Calculated properties

r2SCAN meta-GGA gives Ca1 N2 Re1 (P4/mmm, tetragonal) a nearest neighbours (Re–N) of 1.95 Å and a nearest neighbours (Ca–N) of 2.54 Å. r2SCAN meta-GGA predicts that Ag1 Ca2 Cu3 Sn4 (P$\bar{4}$m2, tetragonal) has a nearest neighbours (Cu–Sn) of 2.52 Å, a nearest neighbours (Ag–Sn) of 2.69 Å and a nearest neighbours (Ca–Sn) of 3.35 Å. r2SCAN meta-GGA gives Co5NiIr6 (Immm) a nearest neighbours (Co–Ir) of 2.57 Å and a nearest neighbours (Ni–Ir) of 2.58 Å. r2SCAN+U predicts that BiMnO4 (P2/c) has a nearest neighbours (Mn–O) of 1.86 Å and a nearest neighbours (Bi–O) of 2.10 Å. r2SCAN meta-GGA predicts that Ba1 Pt1 Rh1 Sn2 (P4/nmm, tetragonal) has a nearest neighbours (Rh–Sn) of 2.66 Å, a nearest neighbours (Pt–Sn) of 2.73 Å and a nearest neighbours (Ba–Rh) of 3.55 Å. r2SCAN meta-GGA gives Ba2 Li1 Np1 O6 (C2/m, monoclinic) a nearest neighbours (Np–O) of 2.01 Å, a nearest neighbours (Li–O) of 2.18 Å and a nearest neighbours (Ba–O) of 2.82 Å. r2SCAN+U predicts that Mn2 O7 Ra1 Yb2 (I4/mmm, tetragonal) has a nearest neighbours (Mn–O) of 1.96 Å, a nearest neighbours (Yb–O) of 2.15 Å and a nearest neighbours (Ra–O) of 2.77 Å. r2SCAN meta-GGA predicts that Li1 O6 Te1 V1 (P$\bar{3}$1c, trigonal) has a nearest neighbours (V–O) of 1.88 Å, a nearest neighbours (Te–O) of 1.93 Å and a nearest neighbours (Li–O) of 2.27 Å. r2SCAN meta-GGA predicts that Zr4ZnC2 (Cmcm) has a nearest neighbours (Zr–C) of 2.29 Å and a nearest neighbours (Zr–Zn) of 2.70 Å. r2SCAN meta-GGA gives BaCuAgSn2 (I-4m2) a nearest neighbours (Ag–Sn) of 2.73 Å, a nearest neighbours (Cu–Sn) of 2.73 Å and a nearest neighbours (Ba–Sn) of 3.68 Å. r2SCAN meta-GGA gives Ni4 Ta3 (I4/mmm, tetragonal) a nearest neighbours (Ta–Ni) of 2.57 Å. r2SCAN meta-GGA predicts that Mn2 Pd8 S1 (Immm, orthorhombic) has a nearest neighbours (Pd–S) of 2.29 Å, a nearest neighbours (Pd–Pd) of 2.71 Å and a nearest neighbours (Mn–Pd) of 2.72 Å. r2SCAN meta-GGA predicts that O7 Pd1 Y4 (P$\bar{1}$, triclinic) has a nearest neighbours (Pd–O) of 2.02 Å and a nearest neighbours (Y–O) of 2.22 Å. r2SCAN meta-GGA gives LiBiBO3 (P-1) a nearest neighbours (B–O) of 1.37 Å, a nearest neighbours (Li–O) of 1.87 Å and a nearest neighbours (Bi–O) of 2.23 Å. r2SCAN meta-GGA gives Hf1 Pd2 Y1 (P4/mmm, tetragonal) a nearest neighbours (Hf–Pd) of 2.80 Å and a nearest neighbours (Y–Pd) of 3.14 Å. r2SCAN+U predicts that Co1 Ni1 O6 Pu1 (P$\bar{3}$1c, trigonal) has a nearest neighbours (Co–O) of 1.91 Å, a nearest neighbours (Pu–O) of 2.00 Å and a nearest neighbours (Ni–O) of 2.07 Å. r2SCAN meta-GGA predicts that Ni5 Pt1 (Amm2, orthorhombic) has a nearest neighbours (Ni–Ni) of 2.39 Å and a nearest neighbours (Ni–Pt) of 2.55 Å. r2SCAN+rVV10 predicts that La10Ru2Br15 (P-1) has a nearest neighbours (La–Ru) of 2.75 Å and a nearest neighbours (La–Br) of 3.01 Å. r2SCAN+rVV10 predicts that Re2Te3Se (P-1) has a nearest neighbours (Re–Se) of 2.47 Å and a nearest neighbours (Re–Te) of 2.59 Å. r2SCAN meta-GGA gives Ti2MoP2 (P4/mbm) a nearest neighbours (Mo–P) of 2.47 Å and a nearest neighbours (Ti–P) of 2.50 Å. r2SCAN meta-GGA predicts that ScMgIn (P3m1) has a nearest neighbours (Mg–In) of 2.96 Å, a nearest neighbours (Sc–In) of 2.96 Å and a nearest neighbours (Sc–Mg) of 3.07 Å. r2SCAN+U gives Ag2MnPuO6 (P-1) a nearest neighbours (Mn–O) of 1.91 Å, a nearest neighbours (Pu–O) of 1.93 Å and a nearest neighbours (Ag–O) of 2.29 Å. r2SCAN meta-GGA gives Ni2 Zn9 Zr3 (Immm, orthorhombic) a nearest neighbours (Zn–Zn) of 2.42 Å, a nearest neighbours (Ni–Zn) of 2.49 Å, a nearest neighbours (Zr–Ni) of 2.70 Å and a nearest neighbours (Zr–Zn) of 2.91 Å. r2SCAN meta-GGA predicts that C2 Hf4 S1 Si1 (P$\bar{6}$m2, hexagonal) has a nearest neighbours (Hf–C) of 2.27 Å, a nearest neighbours (Hf–S) of 2.64 Å and a nearest neighbours (Hf–Si) of 2.81 Å.